Computed values

We ran MACE-MPA-0 (machine-learned potential) on NaLaSn2O6 [Fm-3m] and found that its average volume per atom is 13.5 Å³/atom.